First-principles data

Task: estimate the r2SCAN result for MgHg5Se6 (space group R32, rhombohedral) (on the lattice of MgPb5Se6).
Answer: density of states within about 0.4 eV of the Fermi energy 0.281 states/eV per atom

Q: What does vdW-DF-C09 give for WTiSn2Se8 (space group C2/m, monoclinic) (+0.5% biaxial strain in the (001) plane) (remark: doubtful: the average over energy may be far from the value at the Fermi level itself, and can even change the other way)?
A: The density of states within about 0.4 eV of the Fermi energy is 0.510 states/eV per atom.

Q: What does rSCAN give for Ni2Pd4Co3In3 (space group P3m1, trigonal)?
A: The net magnetization is 0.52 μB per atom.

Q: What does SOGGA give for SrCa5Ir2O12 (space group P1)?
A: The net magnetization is 0.30 μB per atom.

Q: What does BEEF-vdW give for Ba2LaTaO6 (space group R-3, rhombohedral) (+1.5% uniaxial strain along [1-100]) (remark: doubtful)?
A: The conduction-band effective mass is 0.87 m_e.

Q: What does PBEsol+DMFT give for Rh3Ni (space group R-3m) (on the lattice of Co3Ni)?
A: The largest persistent d-electron local moment in the paramagnet is 0.152 μ_B, the instantaneous d-shell moment (maximum over sites) is 1.265 μ_B and the quasiparticle mass enhancement is 1.313.

Task: estimate the BEEF-vdW result for FrAgCu2S2 (space group C2/m, monoclinic).
Answer: directionally averaged hole effective mass (harmonic mean) 0.896 m_e

Task: estimate the TM result for YTi2N3 (space group I4/mmm, tetragonal) (+2% biaxial strain in the (001) plane, other dimensions held) (remark: doubtful: the average over energy may be far from the value at the Fermi level itself, and can even change the other way).
Answer: density of states within about 0.2 eV of the Fermi energy 0.420 states/eV per atom